First-principles data

La$_2$IrCu$_3$Sn$_4$ in P$\bar{4}$m2, no. 115 by r2SCAN -> plasma energy ħω_p 4.05 eV, root mean square (RMS) electron velocity on the Fermi surface 5.35 ×10⁵ m/s, interconnect figure of merit ρλ 17.2 ×10⁻¹⁶ Ω m², minimum plasma frequency 3.27 eV, maximum Drude plasma frequency 4.39 eV, product of resistivity and electron mean free path along the most favourable axis 14.9 ×10⁻¹⁶ Ω m²
ZrIrAl in Pnma by r2SCAN -> plasma energy ħω_p 3.43 eV, root mean square (RMS) electron velocity on the Fermi surface 3.94 ×10⁵ m/s, interconnect figure of merit ρλ 17.6 ×10⁻¹⁶ Ω m², minimum plasma frequency 2.76 eV, maximum Drude plasma frequency 3.79 eV, product of resistivity and electron mean free path along the most favourable axis 14.4 ×10⁻¹⁶ Ω m²
Mg$_3$RhAl$_3$Si$_2$ in P$\bar{6}$2m, no. 189 by r2SCAN -> plasma energy ħω_p 5.27 eV, root mean square (RMS) electron velocity on the Fermi surface 6.65 ×10⁵ m/s, interconnect figure of merit ρλ 12.6 ×10⁻¹⁶ Ω m², minimum plasma frequency 5.17 eV, maximum Drude plasma frequency 5.46 eV, product of resistivity and electron mean free path along the most favourable axis 12.3 ×10⁻¹⁶ Ω m²
La$_3$NiGa$_3$Sn$_2$ in P$\bar{6}$2m, no. 189 by r2SCAN -> plasma energy ħω_p 2.93 eV, root mean square (RMS) electron velocity on the Fermi surface 3.62 ×10⁵ m/s, interconnect figure of merit ρλ 22.6 ×10⁻¹⁶ Ω m², minimum plasma frequency 2.87 eV, maximum Drude plasma frequency 2.95 eV, product of resistivity and electron mean free path along the most favourable axis 22.5 ×10⁻¹⁶ Ω m²
Y5RhZn4 in P4/mmm by r2SCAN -> plasma energy ħω_p 4.02 eV, root mean square (RMS) electron velocity on the Fermi surface 4.27 ×10⁵ m/s, interconnect figure of merit ρλ 13.9 ×10⁻¹⁶ Ω m², minimum plasma frequency 3.16 eV, maximum Drude plasma frequency 4.39 eV, product of resistivity and electron mean free path along the most favourable axis 12.1 ×10⁻¹⁶ Ω m²
YNiPb in Pnma, no. 62 by r2SCAN -> plasma energy ħω_p 3.51 eV, root mean square (RMS) electron velocity on the Fermi surface 4.49 ×10⁵ m/s, interconnect figure of merit ρλ 18.8 ×10⁻¹⁶ Ω m², minimum plasma frequency 3.12 eV, maximum Drude plasma frequency 4.06 eV, product of resistivity and electron mean free path along the most favourable axis 14.0 ×10⁻¹⁶ Ω m²
BaHf4Se8 in R-3m by r2SCAN+rVV10 -> plasma energy ħω_p 2.87 eV, root mean square (RMS) electron velocity on the Fermi surface 5.37 ×10⁵ m/s, interconnect figure of merit ρλ 32.8 ×10⁻¹⁶ Ω m², minimum plasma frequency 0.76 eV, maximum Drude plasma frequency 3.48 eV, product of resistivity and electron mean free path along the most favourable axis 22.5 ×10⁻¹⁶ Ω m²
Y$_3$Pd$_4$Ge$_4$ in Immm, no. 71 by r2SCAN -> plasma energy ħω_p 4.02 eV, root mean square (RMS) electron velocity on the Fermi surface 4.74 ×10⁵ m/s, interconnect figure of merit ρλ 15.2 ×10⁻¹⁶ Ω m², minimum plasma frequency 3.77 eV, maximum Drude plasma frequency 4.36 eV, product of resistivity and electron mean free path along the most favourable axis 12.1 ×10⁻¹⁶ Ω m²
Ca2Au2InAl3 in Cm by r2SCAN -> plasma energy ħω_p 4.24 eV, root mean square (RMS) electron velocity on the Fermi surface 7.08 ×10⁵ m/s, interconnect figure of merit ρλ 21.2 ×10⁻¹⁶ Ω m², minimum plasma frequency 3.45 eV, maximum Drude plasma frequency 5.17 eV, product of resistivity and electron mean free path along the most favourable axis 14.9 ×10⁻¹⁶ Ω m²
Tl$_2$Mn$_3$S$_6$ in C2/m, no. 12 by r2SCAN -> plasma energy ħω_p 2.37 eV, root mean square (RMS) electron velocity on the Fermi surface 3.51 ×10⁵ m/s, interconnect figure of merit ρλ 32.6 ×10⁻¹⁶ Ω m², minimum plasma frequency 1.89 eV, maximum Drude plasma frequency 2.94 eV, product of resistivity and electron mean free path along the most favourable axis 22.9 ×10⁻¹⁶ Ω m²
NiPd$_5$Ga$_2$ in Pbam, no. 55 by r2SCAN -> plasma energy ħω_p 3.45 eV, root mean square (RMS) electron velocity on the Fermi surface 3.73 ×10⁵ m/s, interconnect figure of merit ρλ 18.5 ×10⁻¹⁶ Ω m², minimum plasma frequency 3.28 eV, maximum Drude plasma frequency 3.70 eV, product of resistivity and electron mean free path along the most favourable axis 17.9 ×10⁻¹⁶ Ω m²
Pd$_8$Bi$_2$As in C2/m, no. 12 by r2SCAN -> plasma energy ħω_p 4.04 eV, root mean square (RMS) electron velocity on the Fermi surface 4.86 ×10⁵ m/s, interconnect figure of merit ρλ 15.6 ×10⁻¹⁶ Ω m², minimum plasma frequency 3.12 eV, maximum Drude plasma frequency 4.46 eV, product of resistivity and electron mean free path along the most favourable axis 12.7 ×10⁻¹⁶ Ω m²
Ca$_3$PdZn$_8$ in R$\bar{3}$m, no. 166 by r2SCAN -> plasma energy ħω_p 4.45 eV, root mean square (RMS) electron velocity on the Fermi surface 5.67 ×10⁵ m/s, interconnect figure of merit ρλ 15.6 ×10⁻¹⁶ Ω m², minimum plasma frequency 4.05 eV, maximum Drude plasma frequency 4.64 eV, product of resistivity and electron mean free path along the most favourable axis 14.8 ×10⁻¹⁶ Ω m²
TiNbZn in Fmm2, no. 42 by r2SCAN -> plasma energy ħω_p 4.42 eV, root mean square (RMS) electron velocity on the Fermi surface 4.64 ×10⁵ m/s, interconnect figure of merit ρλ 12.8 ×10⁻¹⁶ Ω m², minimum plasma frequency 2.62 eV, maximum Drude plasma frequency 5.14 eV, product of resistivity and electron mean free path along the most favourable axis 9.18 ×10⁻¹⁶ Ω m²
Ba4Pd5As5 in Cmcm by r2SCAN -> plasma energy ħω_p 2.91 eV, root mean square (RMS) electron velocity on the Fermi surface 4.63 ×10⁵ m/s, interconnect figure of merit ρλ 29.8 ×10⁻¹⁶ Ω m², minimum plasma frequency 2.07 eV, maximum Drude plasma frequency 4.02 eV, product of resistivity and electron mean free path along the most favourable axis 16.9 ×10⁻¹⁶ Ω m²
Ni$_4$GaB in Immm, no. 71 by r2SCAN -> plasma energy ħω_p 3.76 eV, root mean square (RMS) electron velocity on the Fermi surface 3.12 ×10⁵ m/s, interconnect figure of merit ρλ 11.6 ×10⁻¹⁶ Ω m², minimum plasma frequency 2.98 eV, maximum Drude plasma frequency 4.72 eV, product of resistivity and electron mean free path along the most favourable axis 7.63 ×10⁻¹⁶ Ω m²
Rh$_6$ZnGa$_5$ in Cmmm, no. 65 by r2SCAN -> plasma energy ħω_p 4.82 eV, root mean square (RMS) electron velocity on the Fermi surface 8.66 ×10⁵ m/s, interconnect figure of merit ρλ 20.7 ×10⁻¹⁶ Ω m², minimum plasma frequency 4.69 eV, maximum Drude plasma frequency 4.90 eV, product of resistivity and electron mean free path along the most favourable axis 18.9 ×10⁻¹⁶ Ω m²
Mg$_8$Sn$_2$Bi in C2/m, no. 12 by r2SCAN -> plasma energy ħω_p 4.57 eV, root mean square (RMS) electron velocity on the Fermi surface 8.07 ×10⁵ m/s, interconnect figure of merit ρλ 20.2 ×10⁻¹⁶ Ω m², minimum plasma frequency 4.06 eV, maximum Drude plasma frequency 4.99 eV, product of resistivity and electron mean free path along the most favourable axis 17.1 ×10⁻¹⁶ Ω m²
Ti$_6$SiBi$_2$ in P$\bar{6}$2m, no. 189 by r2SCAN -> plasma energy ħω_p 1.25 eV, root mean square (RMS) electron velocity on the Fermi surface 1.36 ×10⁵ m/s, interconnect figure of merit ρλ 50.1 ×10⁻¹⁶ Ω m², minimum plasma frequency 1.21 eV, maximum Drude plasma frequency 1.32 eV, product of resistivity and electron mean free path along the most favourable axis 44.0 ×10⁻¹⁶ Ω m²
Ca$_2$ZnIn in P4/mmm, no. 123 by r2SCAN -> plasma energy ħω_p 5.58 eV, root mean square (RMS) electron velocity on the Fermi surface 7.77 ×10⁵ m/s, interconnect figure of merit ρλ 13.5 ×10⁻¹⁶ Ω m², minimum plasma frequency 4.42 eV, maximum Drude plasma frequency 6.08 eV, product of resistivity and electron mean free path along the most favourable axis 11.8 ×10⁻¹⁶ Ω m²
Ti$_3$Pd$_2$Zn$_3$ in Immm, no. 71 by r2SCAN -> plasma energy ħω_p 1.89 eV, root mean square (RMS) electron velocity on the Fermi surface 2.26 ×10⁵ m/s, interconnect figure of merit ρλ 34.5 ×10⁻¹⁶ Ω m², minimum plasma frequency 1.51 eV, maximum Drude plasma frequency 2.32 eV, product of resistivity and electron mean free path along the most favourable axis 24.1 ×10⁻¹⁶ Ω m²
TaVMoFe in F$\bar{4}$3m, no. 216 by r2SCAN -> plasma energy ħω_p 4.86 eV, root mean square (RMS) electron velocity on the Fermi surface 4.93 ×10⁵ m/s, interconnect figure of merit ρλ 10.9 ×10⁻¹⁶ Ω m², spin polarisation of the current -6 %
YPd$_2$Au$_6$ in C2/m, no. 12 by r2SCAN -> plasma energy ħω_p 5.21 eV, root mean square (RMS) electron velocity on the Fermi surface 8.29 ×10⁵ m/s, interconnect figure of merit ρλ 15.8 ×10⁻¹⁶ Ω m², minimum plasma frequency 4.57 eV, maximum Drude plasma frequency 5.50 eV, product of resistivity and electron mean free path along the most favourable axis 14.0 ×10⁻¹⁶ Ω m²
Mg$_2$RhIr in Cm, no. 8 by r2SCAN -> plasma energy ħω_p 4.25 eV, root mean square (RMS) electron velocity on the Fermi surface 6.17 ×10⁵ m/s, interconnect figure of merit ρλ 17.9 ×10⁻¹⁶ Ω m², minimum plasma frequency 3.20 eV, maximum Drude plasma frequency 5.13 eV, product of resistivity and electron mean free path along the most favourable axis 12.7 ×10⁻¹⁶ Ω m²